DFT results

aluminum nitride, (Ca_{Al} + Ge_{Al}) complex, charge 0, atom: Ca with 4 N at 2.18 to 2.24 Å, part of the defect; HSE06 ΔSCF on r2SCAN geometries (remark: such values missed their lab check, which had only other elements); core-level Ca 2p binding-energy shift (relative to Ca on Al's site at charge -1): 0.58 eV
polar orthorhombic (Pca21) ZrO2 with Eu on 12.5% of the cation sites and compensating vacancies on 3.12% of the O sites, stress-free, one quasi-random Zr28Eu4O62 cell; LDA (remark: a more distorted form of the stress-free polar phase is lower); mean static permittivity (at fixed strain): 35.1; static permittivity along the long axis a (at fixed strain): 21.0; static permittivity along b (at fixed strain): 27.5; static permittivity along the polar axis c (at fixed strain): 56.8
an extra Ir atom in amorphous La2Hf2O7, charge -1, Fermi level at mid-gap, mean over cells' lowest sites; PBEsol on r2SCAN geometries (remark: not checked against measurements; a learned potential made the glass); solution energy (against bulk Ir): 3.16 eV; solution energy (against a free Ir atom): -5.21 eV
outward N migration at ferromagnetic Ni(111), the most weakly bound atom of an adsorbed layer of 4.2 N atoms/nm² (2 per cell), with the others left on the surface, from its most stable site up to 2.15 Å deep to that on the surface; BEEF-vdW + harmonic transition-state theory on rescaled rev-vdW-DF2 geometries and vibrations (remark: not checked against measurements; the saddle leads to a state with another adatom moved); log10 of the rate constant in s⁻¹ (200 °C): 8.6; log10 of the rate constant in s⁻¹ (300 °C): 9.4; log10 of the rate constant in s⁻¹ (400 °C): 9.9
gas-phase abstraction from WOF₄ by GeH₃ to form WOF₃ and GeH₃F; PW6B95-D3(BJ)//ωB97X-D3(BJ) (remark: the same calculation in ωB97M-V missed its lab check on transition metals' reaction enthalpies; strong spin-orbit coupling is left out); reaction enthalpy at 298 K: 4.3 kJ/mol
α-cristobalite SiO₂(101) slab bearing 4.9 single silanols (≡Si-OH) per square nanometer of surface, band of the bend of OH bonded to Hf and Si (the lower in wavenumber of 2 such; one mode per cell) at the reacting site after the step Ta-O-H* + HfCl4 → Ta-O-HfCl3* + HCl (earlier: TaCl5 binds at O-H and loses Cl as HCl, then H2O replaces the grafted group's Cl with OH, releasing HCl (four times)), 1.6 nm² cell; r2SCAN+rVV10 (remark: such values missed their lab check in r2SCAN+rVV10; the product may have lower forms; less sure, as it couples to atoms that were held); harmonic wavenumber: 552 cm-1; harmonic wavenumber with D in place of H: 429 cm-1
a-Ga-Zn-O (cation ratio Ga:Zn = 1:5), Zn atom (bonded to 4 O at 1.92 to 2.08 Å) (the higher in coupling of 2 such), defect-free, quenched sample 4; LAK on r2SCAN geometries (remark: such values missed their lab check; a learned potential made the glass); quadrupole coupling C_Q of ⁶⁷Zn: 26.0 MHz
anatase TiO₂(001) hydroxylated to 4.7 terminal OH groups/nm², Cl atom (bonded to Zr, and to Ti of the surface; one of 3 alike) of intact adsorbed ZrCl4, coverage 0.78 per nm²; PBEsol ΔSCF on r2SCAN+rVV10 geometries (remark: not checked against measurements; the real surface's full reconstruction is left out); core-level Cl 2p3/2 binding-energy shift (relative to Cl bonded to Zr in gaseous ZrCl4): -1.98 eV
monoclinic HfO2 (P21/c), Nb on Hf's site next to Sr on Hf's site, in its lowest form at each charge; HSE06 (remark: the supercell may bias an open shell's anisotropy; not checked against measurements); change in formation energy at a hydrostatic volume change of -1.5% (charge -2, Fermi level at the valence band top): 238 meV; change in formation energy at a hydrostatic volume change of +1.5% (charge -2, Fermi level at the valence band top): -225 meV; change in formation energy at -2% biaxial strain in the (001) plane (charge -2, Fermi level at the valence band top): 642 meV; change in formation energy at +2% biaxial strain in the (001) plane (charge -2, Fermi level at the valence band top): -567 meV; change in formation energy at -1% strain under uniaxial stress along [100] (charge -2, Fermi level at the valence band top): 150 meV; change in formation energy at +1% strain under uniaxial stress along [100] (charge -2, Fermi level at the valence band top): -156 meV
bare (111)-oriented aluminum surface, Cl atom (bonded to Al of the surface) of the adsorbed product of the step WCl5 → WCl4* + Cl*, coverage 0.91 per nm²; RPBE ΔSCF on r2SCAN+rVV10 geometries (remark: its lab check passed, but had no case like this; the product may have lower forms); core-level Cl 2p3/2 binding energy (from the Fermi level, calibrated to one measured line): 198.05 eV
cubic carbon (No. 227), interstitial vanadium diffusion, path: the lowest for long-range travel, charge +1; PBEsol (remark: the same calculation in r2SCAN missed its lab check); lowest principal value of the saddle's elastic dipole less the ground state's orientation average (positive if it expands the crystal): -43.4 eV; middle principal value of the saddle's elastic dipole less the ground state's orientation average (positive if it expands the crystal): 23.8 eV; highest principal value of the saddle's elastic dipole less the ground state's orientation average (positive if it expands the crystal): 23.8 eV
silicon, (Au_{Si} + Liᵢ) complex, charge +1, spin 3/2, about C3v symmetry, nucleus: Si with 4 Si at 2.34 to 2.35 Å, 6.08 Å from the atom with the most spin, mean of 3 alike; HSE06 (remark: the ground state is unsure; the isotropic part lacks core polarization); isotropic ²⁹Si hyperfine coupling a: -3.88 MHz; axial ²⁹Si hyperfine coupling b (A∥ = a + 2b): -1.51 MHz
amorphous Y2O3, reaction Y-O + NH3 → Y-NH2 + H-O of one molecule with one Y-O bond, at one 2.16 Å bond picked as typical, with the attacked Y bonded to 6 O, and the leaving O to 4 Y at angles of 87°, 100° and 105° to the bond; PBE0-D3(BJ) on r2SCAN+rVV10 geometries (remark: not checked against measurements; a learned potential made the glass; other bonds change too; the search is unsure in glasses with a metal; includes a lasting rearrangement of the glass); energy of the molecule beside the bond before it reacts (relative to the free gas and the empty glass): 1.61 eV
reaction Mo(C6H6)2* → Mo(cyclo[CCHCHCHCHCH])(C6H6)* + H* on Si-terminated tetragonal MoSi2(112) precovered with 19.4 Mo per nm², 1.65 nm² cell; rev-vdW-DF2 (remark: this method missed its lab check on clean surfaces' barriers; the surface itself rearranges; an adsorbed state may be short-lived; the barrier may be far too high, as the path may not begin at the reactant's lowest pose); activation barrier from the adsorbed reactant: 1.57 eV
amorphous In-Ga-Zn-O (In:Ga:Zn = 3:2:1), O atom (neighbours In at 2.06 Å (which has 4 O), In at 2.21 Å (5 O), In at 2.21 Å (6 O), In at 2.37 Å (6 O); 2.76 Å from the defect) at an O vacancy (charge +2; the missing O was bonded to 4 In; nearest metals In at 2.2 Å, In at 2.4 Å, In at 2.5 Å, In at 2.5 Å and In at 3.0 Å); LAK ΔSCF on r2SCAN geometries (remark: not checked against measurements; a learned potential made the glass; without the cell's charged background, about 0.2 eV higher per unit of positive charge); core-level O 1s binding-energy shift (relative to its element's mean in the defect-free film): 0.52 eV
reaction SiH₄* + F* → SiH₃* + HF* on Si-terminated Mo₅Si₃(110); harmonic transition-state theory on rev-vdW-DF2 (remark: this method missed its lab check on barriers; only an estimate, as no saddle converged); log10 of the forward rate constant in s⁻¹ (200 °C, per site at unit coverages): -1.3; log10 of the forward rate constant in s⁻¹ (300 °C, per site at unit coverages): 1.3; log10 of the forward rate constant in s⁻¹ (400 °C, per site at unit coverages): 3.0; log10 of the backward rate constant in s⁻¹ (300 °C, per site at unit coverages): 6.7
the reaction Ir(C2H4)2(Cp)* → Ir(C2H4)(Cp)* + C2H4* on Ir(100); optB88-vdW//rev-vdW-DF2 (remark: the same calculation in rev-vdW-DF2 missed its lab check); activation barrier from the adsorbed reactant: 1.33 eV; energy of the transition state relative to the gas-phase reactant: -0.21 eV
rutile magnesium fluoride, Bi_{Mg} center; HSE06 (remark: spin-orbit coupling matters here, and is left out; the host's gap may be too narrow); transition level above valence band (-2/-3): 9.07 eV; transition level below conduction band (-2/-3): 0.39 eV
the aqueous oxidation of the Si-Si bond of SiH2(OH)-SiH3 (a cluster model of silicon) by H2O2 with NH3, 3 further explicit waters, etchant at 1 mol/L, its parts already together, multistep oxidation; LC-ωPBE-D3(BJ)/SMD//B3LYP-D4 (remark: this method missed its lab check); Gibbs energy barrier at 25 °C (largest rise from the reactants or any minimum reached first): 71.2 kJ/mol; log10 of the Eyring rate per bond in s⁻¹ (25 °C, 1 mol/L of preassociated etchant): 0.3
borosilicate glass with four B to 15 Si (modelled as Si30B8O72), one triplet O2 molecule, at one cell's bottleneck, in a ring of 8 Si and 8 O atoms, centred 1.98 Å from the nearest atom of the undisturbed glass, closest contact O to B 2.60 Å; transition-state theory on r2SCAN+rVV10 (remark: not checked against measurements; the glass is a bond-switching model; the search can miss sites where the gas takes an electron or reacts; uncertain by an order of magnitude or more; a real film may be far more permeable); log10 of the permeability in mol/(m s Pa) (that cell's, dilute gas, 25 °C): -22.2; log10 of the permeability in mol/(m s Pa) (that cell's, dilute gas, 200 °C): -19.4; log10 of the permeability in mol/(m s Pa) (that cell's, dilute gas, 400 °C): -17.9; log10 of the permeability in mol/(m s Pa) (that cell's, dilute gas, 900 °C): -16.2
the reaction Ti(cyclo[CCHCHCHCH])Cl3* → TiCl3* + cyclo[CCHCHCHCH]* on Si-terminated C49-TiSi2(021) (axes a < c < b); RPBE//rev-vdW-DF2 (remark: the saddle has no imaginary mode on a rigid slab; a much lower path may exist; DFT didn't follow the whole path); activation barrier from the adsorbed reactant: 1.45 eV
a-In-Zn-O (cation ratio In:Zn = 1:5), O atom (neighbours Zn at 1.94 Å (which has 4 O), Zn at 1.94 Å (4 O), In at 2.06 Å (5 O)), defect-free, quenched sample 6, 1 eV broadening, energy scale calibrated to ZnO's measured peak; r2SCAN with a full core hole (remark: such values missed their lab check; a learned potential made the glass); onset of the O K-edge absorption (where the cross-section reaches 0.25 Mb): 531.72 eV; centroid of the O K-edge absorption (over 528 to 548 eV): 538.20 eV; peak energy of the O K-edge absorption (the only peak): 536.0 eV
solid C10H24B2N4 (SMILES CN(C)B(C#CB(N(C)C)N(C)C)N(C)C), molecular crystal, space group P-1, 4 formula units per primitive cell; rev-vdW-DF2; density: 1.123 g/cm³
dissociation step Mo(NH₂)Cl₅(ad) → MoCl₅(ad) + NH₂(ad) on β-Mo₂N(001) with mixed Mo/N termination; harmonic transition-state theory on RPBE//rev-vdW-DF2 (remark: the path may rise further; only an estimate, as no saddle converged; further bonds break past the saddle); log10 of the forward rate constant in s⁻¹ (200 °C): 6.1; log10 of the forward rate constant in s⁻¹ (300 °C): 7.3; log10 of the forward rate constant in s⁻¹ (400 °C): 8.1; log10 of the backward rate constant in s⁻¹ (300 °C, per site at unit coverages): -9.1